DFT results

Task: estimate the MACE-MPA-0 (machine-learned potential) result for cubic K2ZrTaC6 in Fm-3m, cubic.
Answer: ΔH_f 1.57 eV/atom

Task: estimate the TPSS result for tetragonal K2HgTiSe4 in I-42m, tetragonal.
Answer: ΔH_f -0.98 eV/atom

Q: What does MACE-MPA-0 (machine-learned potential) give for hexagonal CePt2Zn3 in P6/mmm, hexagonal?
A: The ΔH_f is -0.70 eV/atom.

Task: estimate the HSE06 result for trigonal CaMg2Hf9P3 in P-3m1, trigonal (remark: doubtful: it includes the strain energy of another functional's geometry).
Answer: ΔH_f -0.25 eV/atom